- TiSnS₃Se, neutral missing Se atom (VSe) (next to 2 Sn and 1 Ti) in a sheet, cell size N_atoms = 36: DFT-PBEsol (remark: doubtful) WF 5.51 eV
- Pd5Se [C2/m], (100) surface, 11.5 Å film: hybrid DFT (HSE06) WF 4.81 eV
- tetragonal Ti-Ir-In compound TiIr₂In [P4/mmm, tetragonal], (110) surface, 10.5 Å thick film: DFT (r2SCAN) WF 4.58 eV
- La-Y-In-Ga compound LaYInGa, (110)-oriented slab, ≈8 Å thick, In → Tl substitution at the outermost In sites: MGGAC WF 3.53 eV
- TiGa2, (001) film, about 12 Å thick, with Ge for the outermost Ga: DFT-PBEsol WF 4.01 eV
- monoclinic Pt-Au-Ag compound Pt₂AuAg₈ [C2/m, monoclinic], (100) surface, 14.0 Å thick film: DFT (r2SCAN) WF 4.90 eV
- tetragonal La-Pd-Ni compound La₄PdNi [P4/mcc, tetragonal], (101) surface, 9.5 Å thick film: HSE03 WF 2.76 eV
- hexagonal tantalum tungsten carbide TaWC₂ [P6̄m2, hexagonal], (112̄0) surface, 5.9 Å thick film: DFT (r2SCAN) WF 4.39 eV
- LiScIrSb [F-43m], (110) surface, 9.0 Å film: hybrid DFT (HSE06) WF 2.51 eV
- Cr2TeO6, (001) film, about 9 Å thick, with Se for the outermost O: rMGGAC (remark: doubtful) WF 4.84 eV
- tetragonal zirconium titanium bismuth antimonide Zr₂Ti₂BiSb [I4mm, tetragonal], (100) surface, 6.0 Å thick film: DFT-PBEsol WF 3.77 eV
- Pt3Cu [R-3m], (10-10) surface, 4.7 Å film: hybrid DFT (HSE06) WF 5.65 eV
- BaSi2 [P6/mmm], (10-11) surface, 11.6 Å film: hybrid DFT (HSE06) WF 2.98 eV
- Ca-Cu-Al compound CaCuAl, (100)-oriented slab, thickness ≈ 14 Å, indices referred to the ordered cell, Pt substituted for the outermost Cu: DFT-PBEsol WF 4.05 eV
- trigonal Sr-Au-Ag-Al compound SrAu₂AgAl₂ [P3̄m1, trigonal], (112̄0) surface, 8.8 Å thick film: DFT-PBEsol WF 4.06 eV
- W-Ir-Al compound WIr₂Al, (110)-oriented slab, ≈10 Å thick, Al → Ag substitution at the outermost Al sites: hybrid DFT (HSE06) (remark: doubtful) WF 5.02 eV
- monoclinic Pt₃Si, (010) surface, 11.7 Å thick film: vdW-DF2 WF 5.57 eV
- orthorhombic uranium technetium carbide UTcC₂ [Pnma, orthorhombic], (001) surface, 5.5 Å thick film: DFT (r2SCAN) WF 4.81 eV
- La2CrAl3 [P63/mmc], (10-10) surface, 4.9 Å film: DFT-PBEsol WF 2.81 eV
- tetragonal Zr-Au compound Zr₃Au [P4/mmm, tetragonal], (110) surface, 6.8 Å thick film: MS-B86bl WF 3.64 eV
- tetragonal scandium cobalt carbide ScCoC₂ [P4/nmm, tetragonal], (100) surface, 5.0 Å thick film: DFT (LDA) WF 3.91 eV
- Hf₃Zr₂S₂Se₈, substitutional P impurity at the Se site (PSe) (site 4 of 8) in a sheet, 12.5% P doping: DFT-PBEsol (remark: doubtful) WF 5.85 eV
- Ag2ZnF5 [Cmcm], (001) surface, 10.6 Å film: HISS WF 7.88 eV
- tetragonal Hf-Zn compound Hf₅Zn₃ [P4/mmm, tetragonal], (110) surface, 9.0 Å thick film: DFT (r2SCAN) WF 4.27 eV